Calculated properties

When antifluorite dirhodium phosphide is calculated with r2SCAN meta-GGA, the real dielectric function ε_1(633 nm) is 0.33 and the imaginary permittivity ε″ at 633 nm is 16.
When VAu7 (space group Fm-3m) is calculated with r2SCAN meta-GGA, the real dielectric function ε_1(633 nm) is -17 and the imaginary permittivity ε″ at 633 nm is 11.
When Ni₉SnGe₂ (space group P4/mmm) is calculated with r2SCAN meta-GGA, the real dielectric function ε_1(633 nm) is -16 and the imaginary permittivity ε″ at 633 nm is 24.
When SmAsS (space group Pnma) is calculated with r2SCAN meta-GGA, the real dielectric function ε_1(633 nm) is 8.3 and the imaginary permittivity ε″ at 633 nm is 18.
When La2CoInBi (space group P4/mmm) is calculated with r2SCAN+rVV10, the real dielectric function ε_1(633 nm) is 4.4 and the imaginary permittivity ε″ at 633 nm is 22.
When HfNiIrAl (space group F4̄3m) is calculated with r2SCAN meta-GGA, the real dielectric function ε_1(633 nm) is 6.1 and the imaginary permittivity ε″ at 633 nm is 14.
When HfNbGeC (space group P3̄m1) is calculated with r2SCAN meta-GGA, the real dielectric function ε_1(633 nm) is 5.0 and the imaginary permittivity ε″ at 633 nm is 19.
When La3Sb2Se (space group Immm) is calculated with r2SCAN+rVV10, the real dielectric function ε_1(633 nm) is 9.2 and the imaginary permittivity ε″ at 633 nm is 7.0.
We ran r2SCAN+rVV10 on Pd₃SnTe (space group Pmmn) and found that its real dielectric function ε_1(633 nm) is -10 and its imaginary permittivity ε″ at 633 nm is 17.
When TiTa₂W₂Mo₄ (space group C2/m) is calculated with r2SCAN meta-GGA, the real dielectric function ε_1(633 nm) is -1.0 and the imaginary permittivity ε″ at 633 nm is 26.
We ran r2SCAN meta-GGA on Ca₄Pt (space group Pm3̄m) and found that its real dielectric function ε_1(633 nm) is -8.4 and its imaginary permittivity ε″ at 633 nm is 6.1.
We ran r2SCAN meta-GGA on Y₃Ir₂Zn₉ (space group Immm) and found that its real dielectric function ε_1(633 nm) is -9.7 and its imaginary permittivity ε″ at 633 nm is 16.